DFT results

HISS predicts that interstitial hydrogen near the interfaces of a Hf₀.₅Zr₀.₅O₂/SiO₂ bilayer dielectric on Si(001) (2.1 Å into the amorphous SiO2 from interface 2, the first interface of SiO2 with Hf0.5Zr0.5O2, bonded to 1 O at charge +1, bonded to 1 Hf at charge -1) (remark: one site in one model; shallow levels aren't counted) has an equilibrium charge state at E_F = E_VBM of Si of 1 e and a stable charge q with the Fermi energy at the bottom of the Si conduction band of -1 e.
TASK predicts that interstitial hydrogen near the interfaces of a HfO₂/SiO₂ bilayer dielectric on Si(001) (2.8 Å into the amorphous SiO2 from interface 3, the second interface of SiO2 with HfO2, bonded to 1 O at charge +1, bonded to 1 Si at charge -1) (remark: one site in one model; shallow levels aren't counted; includes a wider rearrangement of the stack; its rebonding leaves an atom further out short of a bond) has an equilibrium charge state at E_F = E_VBM of Si of 1 e and a stable charge q with the Fermi energy at the bottom of the Si conduction band of -1 e.
HISS gives Hf_Si near the HfO₂/Si(001) interface (8.1 Å into the Si from interface 2, the lower (001) face of Si against HfO2, at a site bonded to 4 Si) (remark: one site in one model; shallow levels aren't counted; includes a wider rearrangement of the stack; its depth differs with its charge) an equilibrium charge state at E_F = E_VBM of Si of 2 e and a stable charge q with the Fermi energy at the bottom of the Si conduction band of 0.00 e.
DFT-HSE06 gives P on Si's site with added H near the SiO₂/Si(001) interface, model 3 (3.4 Å into the Si from interface 1) (remark: one site in one model; shallow levels aren't counted) an equilibrium charge state at E_F = E_VBM of Si of 2 e and a stable charge q with the Fermi energy at the bottom of the Si conduction band of 0.00 e.
DFT-HSE06 predicts that a Si dangling bond (backed by three Si, a model of the Pb1 centre) with Al in place of the Si near the interface of Si₄O₅N₂/Si(001) interface (1.1 Å into the Si from interface 2) (remark: one site in one model; shallow levels aren't counted) has an equilibrium charge state at E_F = E_VBM of Si of 2 e and a stable charge q with the Fermi energy at the bottom of the Si conduction band of 0.00 e.
DFT-HSE06 predicts that a silicon monovacancy near the interface of Si₂N₂O with the (001) face of silicon (5.2 Å into the Si from interface 1, at a site bonded to 4 Si) (remark: one site in one model; shallow levels aren't counted; a nearby site is lower; a lower state of another sort isn't counted) has an equilibrium charge state at E_F = E_VBM of Si of 0.00 e and a stable charge q with the Fermi energy at the bottom of the Si conduction band of -1 e.